Computed values

* amorphous InGaZnO_x (In/Ga/Zn molar ratio 1/3/2), Ga atom (with a share of the trapped electrons; neighbours O at 1.87, 1.90 and 1.94 Å; nearest metal Ga at 2.66 Å; 1.6 Å from the defect) at an O vacancy (charge 0; the missing O was bonded to 2 Ga and 1 Zn; nearest metals Ga at 1.5 Å, Ga at 1.6 Å, Zn at 1.9 Å, Ga at 3.5 Å and Zn at 3.5 Å): LAK on r2SCAN geometries (remark: such values missed their lab check; a learned potential made the glass; the sign means little, as η is near 1) C_Q (e²qQ/h) of ⁷¹Ga 14.0 MHz, electric-field-gradient (EFG) asymmetry η 0.92
* a-InZnO (In:Zn = 1:3), O atom (bonded to 1 In and 3 Zn at 1.94 to 2.10 Å), undefected host, quenched structure no. 5: r2SCAN with semicore states (remark: such values missed their lab check; a learned potential made the glass) C_Q (e²qQ/h) of ¹⁷O 1.19 MHz
* Si2N2O in Cmc21, Cr on Si's site, charge 0, spin 1, about C1 symmetry, nucleus: Si with 1 O at 1.62 Å and 3 N at 1.71 to 1.73 Å, 3.0 Å from the atom with the most spin: DD-PBE0 on HSE06 geometries (remark: the isotropic part lacks core polarization) ²⁹Si Fermi contact term -8.69 MHz, ²⁹Si anisotropic HFCC A_aniso (A∥ = A_iso + 2A_aniso) -1.07 MHz
* third saddle point along the reaction path for W–O bond rupture by HBr in water-solvated WO2(OH)-OWO2OH (cluster model for WO3), 3 further explicit waters, etchant at 1 mol/L, its parts already together, a path on which the metal first binds the new group; at this point: W-O breaks: B3LYP-D4/C-PCM tungsten–oxygen separation along the bond to the leaving group 3.297 Å, absolute value of the imaginary frequency 74 cm-1
* the gas-phase protolysis PtCl2(CO)2 + CH3C(O)OH → Pt(CH3C(O)O)Cl(CO)2 + HCl: transition-state theory with Eckart tunneling on ωB97M-V//ωB97X-D3(BJ) (remark: this method missed its lab check on rates) log10 of the ratio of reaction rate to collision rate at 100 °C in the high-pressure limit -10.4, log10 of the ratio of reaction rate to collision rate at 200 °C in the high-pressure limit -9.5, log10 of the ratio of reaction rate to collision rate at 300 °C in the high-pressure limit -8.9, log10 of the ratio of reaction rate to collision rate at 400 °C in the high-pressure limit -8.5
* gas-phase dissociation LaCl2(NHtBu) → LaCl2 + NHtBu: ωB97M-V//ωB97X-D3(BJ) (remark: not checked against measurements) BDE at 0 K 4.09 eV
* a-Si3N4 with F and NH after structural rearrangement, one impact of a neutral 35 eV Ar atom, normal incidence, impact parameter 1.77 Å to H (0.7 Å above the top) and 1.30 Å to N (at the top), slab at 0 K: RPBE on r2SCAN geometries (remark: not checked against measurements; a longer run might end differently; one trajectory, not a mean; a learned potential made the glass) E(relaxed slab) + E(departed species at rest) − E(initial slab) − E(free projectile) 0.59 eV
* adsorbate-free Al(111), C atom (bonded to H, 2 C and Zr; one of 5 alike) of intact adsorbed ZrCp(NMe2)3, 0.91 nm⁻² coverage: r2SCAN ΔSCF on r2SCAN+rVV10 geometries (remark: not checked against measurements; partly dissociated, with a bond stretched by over 18%) core-level C 1s binding-energy shift (relative to C bonded to H, 2 C and Zr in gaseous ZrCp(NMe2)3, after adding the adsorbate-free surface's work function) -0.68 eV, initial-state part of the C 1s shift (relative to C bonded to H, 2 C and Zr in gaseous ZrCp(NMe2)3, after adding the adsorbate-free surface's work function) 1.24 eV, final-state (screening) part of the C 1s shift (relative to C bonded to H, 2 C and Zr in gaseous ZrCp(NMe2)3, after adding the adsorbate-free surface's work function) -1.92 eV
* diamond-cubic germanium in Fd-3m, Va(Ge)-Ga(Ge) complex, at the measured lattice, charge -3, atom: Ga with 3 Ge at 2.42 to 2.43 Å, part of the defect: r2SCAN ΔSCF (remark: such values missed their lab check, which had only other elements; one k-point can split like atoms by about 0.3 eV; less sure, as charge may have moved towards the hole) Ga 2p core-level binding energy shift relative to substitutional Ga on the Ge site in charge state -1 0.16 eV, final-state contribution to the Ga 2p core-level shift relative to Ga on the Ge site in charge state -1 -0.10 eV
* amorphous In-Ga-Zn oxide (In:Ga:Zn = 2:1:2), In atom (bonded to 6 O; to 5 O without the defect; 3.84 Å from the defect) at an O vacancy holding one H (charge -1; as H on metal; the missing O was bonded to 3 In and 1 Zn; nearest metals In at 1.8 Å, In at 2.2 Å, Zn at 2.2 Å, In at 2.3 Å and Zn at 3.7 Å): HSE06 on r2SCAN geometries (remark: such values missed their lab check, which had only other elements; a learned potential made the glass; it may ionize in a larger cell; metals trap two of the electrons, and in HSE06 such forms are almost never as stable as charge +1) C_Q (e²qQ/h) of ¹¹⁵In -287 MHz
* hexagonal niobium mononitride in P-6m2, Mn(i) center: PBEsol on r2SCAN geometries (remark: not checked against measurements) solution energy of Mn relative to bulk Mn 6.74 eV
* 4H-silicon carbide, pair made of vanadium on the Si site and B on the C site, 4H polytype, charge -1, spin 1/2, on the quasi-cubic site of C and the quasi-cubic site of Si, about Cs symmetry, nucleus: Si with 3 C at 1.90 to 1.92 Å and 1 B at 1.92 Å, 3.21 Å from the atom with the most spin, mean of 2 alike: r2SCAN on HSE06 geometries (remark: a mean over unlike nuclei or directions; sensitive to the k-mesh; the isotropic part lacks core polarization) ²⁹Si Fermi contact term -39.5 MHz, ²⁹Si anisotropic HFCC A_aniso (A∥ = A_iso + 2A_aniso) -1.65 MHz
* zinc-blende gallium(III) arsenide in F-43m, Mo(Ga) center, μ_tot(q = 0) = 1 μB, μ_tot(q = -1) = 0 μB: DD-r2SCAN (remark: the spin is unsure; such values missed their lab check) PL FWHM (0 K, hole capture, initial charge -1) 0.09 eV
* amorphous InGaZnO_x (In/Ga/Zn molar ratio 1/2/1), O atom (bonded to 2 In and 1 Ga; 3.48 Å from the defect) at interstitial H (charge -1; as H on metal; nearest metals Zn at 1.6 Å, Zn at 1.8 Å, Zn at 2.9 Å, In at 3.3 Å and Ga at 3.5 Å): r2SCAN meta-GGA (remark: not checked against measurements; a learned potential made the glass; usually not the lowest form at this charge; includes a lasting rearrangement of the glass; without the cell's charged background, about 0.2 eV higher per unit of positive charge; with the core hole its sign may differ) initial-state O 1s core-level binding energy shift relative to the O average in the defect-free film -0.69 eV, initial-state chemical shift of the O 1s XPS binding energy from the same atom's defect-free value 0.17 eV
* amorphous InGaZnO_x (In/Ga/Zn molar ratio 1/3/6), H on metal at interstitial H (charge -1): HSE06 on r2SCAN geometries (remark: such values missed their lab check, which had only other elements; a learned potential made the glass; some sites include a lasting rearrangement of the glass; most sites probably have a lower form) ²H NQCC magnitude abs(C_Q), averaged over the 14 sites where it is bonded to 2 Zn 0.057 MHz
* hexagonal tantalum diboride in P6/mmm, vacancy-mediated migration of La, replacing tantalum, with a tantalum-site vacancy as its partner: r2SCAN meta-GGA (remark: not checked against measurements; the ideal crystal is unstable in this method) solute–vacancy binding energy (positive = attractive) 0.00 eV
* the gas-phase silylation HfI4 + Si2Cl6 → Hf(SiCl3)I3 + SiCl3I: transition-state theory with Eckart tunneling on ωB97M-V//ωB97X-D3(BJ) (remark: not checked against measurements) log₁₀ of the second-order rate constant (cm³ molecule⁻¹ s⁻¹) in the infinite-pressure limit at 100 °C -41.9, log₁₀ of the second-order rate constant (cm³ molecule⁻¹ s⁻¹) in the infinite-pressure limit at 200 °C -36.4, log₁₀ of the second-order rate constant (cm³ molecule⁻¹ s⁻¹) in the infinite-pressure limit at 300 °C -32.7, log₁₀ of the second-order rate constant (cm³ molecule⁻¹ s⁻¹) in the infinite-pressure limit at 400 °C -30.2
* amorphous Zr2Al2O7, reaction Zr-O + H2 → Zr-H + H-O of one molecule with one Zr-O bond, at one 2.21 Å bond picked as typical, with the attacked Zr bonded to 7 O, and the leaving O to 2 Al and 1 Zr at angles of 97° and 139° to the bond: PBE0-D3(BJ) on r2SCAN+rVV10 geometries (remark: the same calculation in r2SCAN+rVV10 missed its lab check on reaction energies; a learned potential made the glass; other bonds change too; the search is unsure in glasses with a metal; the attacked bond doesn't fully break) energy change on reaction, starting from the free gas and the gas-free glass (negative when favoured) 1.84 eV
* thermal ALD of Ni on Ni(111) from Ni(dmap)2, then O2, then H2, doses: 10 Pa for 2 s then 100 Pa for 10 s then 100 Pa for 10 s, with 5 s purges, dmap: 1-dimethylamino-2-propoxide: a mean-field microkinetic model on optB88-vdW//rev-vdW-DF2 (worse than guessing on published processes) (remark: this model missed its lab check; the model has no sink for the precursor's carbon, so any that stays limits growth; no sign that the precursor is stable) T_max of the ALD window (temperature scan from 50 to 400 °C) 175 °C
* amorphous Ga-Zn oxide (Ga:Zn = 2:1), Ga atom (neighbours O at 1.80, 1.81, 1.90 and 1.96 Å; nearest metal Zn at 2.89 Å; 4.81 Å from the defect) at an O vacancy (charge +1; the missing O was bonded to 2 Ga and 1 Zn; nearest metals Ga at 1.7 Å, Zn at 2.3 Å, Ga at 3.1 Å, Ga at 3.3 Å and Ga at 3.4 Å): HSE06 on r2SCAN geometries (remark: a learned potential made the glass; it may ionize in a larger cell; this form is never the stable one in HSE06) site-projected s spin magnetisation (PAW sphere) 0.003 electrons, p-electron spin moment of the atom within its PAW sphere 0.001 electrons, net spin of d character in the atom's projector augmented-wave sphere 0.000 electrons
* clean (-111) surface of monoclinic HfO2, one impact of a neutral 25 eV He atom, perpendicular impact, aimed 0.80 Å laterally from an O atom lying 1.2 Å beneath the top and 1.59 Å from a Hf atom 1.2 Å beneath the top, 0 K slab: r2SCAN molecular dynamics (remark: one trajectory, not a mean) He projectile depth at deepest penetration (from the topmost host atom, positive downward) 3.48 Å, projectile–Hf distance of closest approach 1.18 Å, projectile–O distance of closest approach 1.08 Å
* single Ge atom adsorbed on monolayer MoTe2: rev-vdW-DF2 (remark: the same calculation in r2SCAN+rVV10 missed its lab check on barriers; functionals disagree on its spin) minimum activation energy for surface diffusion by hopping 0.090 eV
* aqueous [Ga(C3H4N2)2(OH)(H2O)3]²⁺, octahedral, singlet, ligand bound by 2 ring N, protonated at ring N ×2; ligand, in any protonation state: imidazole: ωB97M-V/SMD//B3LYP-D4 with 12 explicit outer waters net IAO charge on the outer-sphere waters 0.43 e
* acetic acid adsorbed on hydroxylated monoclinic ZrO2(-111), with 2.3 terminal OH, 2.3 bridging OH and 2.3 H2O per nm², 0.75 intact molecules per nm²: rev-vdW-DF2//r2SCAN+rVV10 (remark: not checked against measurements; at best metastable, as a reacted form is lower in r2SCAN+rVV10) adsorption energy, defined as E(adsorbate/surface) − E(surface) − E(free adsorbate) -1.26 eV